Hf₂GeO₆ (I4₁/a) / an optimally tuned hybrid (PBE-based) / short-range HFX fraction α_SR (tuned): 27.2 % / spread Ω of the Wannier function used in the optimal tuning: 1.12 Å²
orthorhombic SrSnO3 (Pnma) / an optimally tuned hybrid (PBE-based) / short-range HFX fraction α_SR (tuned): 25.1 % / spread Ω of the Wannier function used in the optimal tuning: 1.14 Å²
LiReO₂F₄ (P4̄2₁m) / an optimally tuned hybrid (PBE-based) / short-range HFX fraction α_SR (tuned): 29.5 % / spread Ω of the Wannier function used in the optimal tuning: 3.60 Å²
KBaScGe₂O₇ (Cc) / an optimally tuned hybrid (PBE-based) / short-range HFX fraction α_SR (tuned): 28.7 % / spread Ω of the Wannier function used in the optimal tuning: 0.99 Å²
RbLuS₂ (R3̄m) / an optimally tuned hybrid (PBE-based) / short-range HFX fraction α_SR (tuned): 31.8 % / spread Ω of the Wannier function used in the optimal tuning: 2.30 Å²
Ac₃SbSe₃ (Cc) / an optimally tuned hybrid (PBE-based) / short-range HFX fraction α_SR (tuned): 24.2 % / spread Ω of the Wannier function used in the optimal tuning: 4.52 Å²